First-principles data

Crystal & Symmetry & Case & Theory & Remark & Result \\
\hline
Ca$_2$FeNi$_3$P$_4$ & P$\bar{4}$m2 & - & BEEF-vdW & not the ground state & electronic DOS in a window of about ±0.2 eV centered on the Fermi energy 0.543 states/eV per atom; spin polarisation near the Fermi level 12.28 %; max. atomic spin moment m$_s$ 1.395 μB \\
PtTa2S4Se2 & C2/m & at 6 GPa & rev-vdW-DF2 & - & electronic DOS in a window of about ±0.2 eV centered on the Fermi energy 0.162 states/eV per atom \\
Mg$_2$ZnAs$_2$ & Ibam & - & DFT-PBEsol & - & V/N 19.5 A^3/atom \\
BeHgSe5Zn3 & Imm2, #44 & - & SCAN+rVV10 & - & calculated minimum vertical band gap 1.205 eV \\
MnRu4Si3 & I4/mmm & - & DFT-r2SCAN & - & total magnetic moment per atom 0.00 Bohr magnetons per atom \\
NbVO$_4$ & Pmc2$_1$ & - & DFT (LDA) & doubtful: it includes the strain energy of another functional's geometry & formation energy -2.67 eV atom⁻¹ \\
PdAuSb$_2$ & P$\bar{3}$m1 & - & mBEEF & - & formation energy -0.40 eV atom⁻¹ \\
CoNiSi$_2$ & Pmc2$_1$ & ε$_{biax}$ = +0.5% in the (001) plane & GFN1-xTB (tight binding) & - & total energy per atom referenced to zero strain 0.368 meV atom⁻¹; mean biaxial stress (tension positive) 0.760 GPa \\